DFT results

* MoCoNi2 (space group Cmcm): r2SCAN meta-GGA (remark: metallic, and in good metals electrons carry most of the heat) B/G ratio 2.41, longitudinal wave velocity 6.06 km/s, transverse acoustic velocity 3.13 km/s, Debye velocity 3.51 km/s, Debye temp. 461 K, κ_min 1.3 W/m-K
* RhCu6Au (space group P4/mmm): r2SCAN meta-GGA (remark: metallic, and in good metals electrons carry most of the heat) B/G ratio 3.21, longitudinal wave velocity 4.68 km/s, transverse acoustic velocity 2.19 km/s, Debye velocity 2.47 km/s, Debye temp. 316 K, κ_min 0.93 W/m-K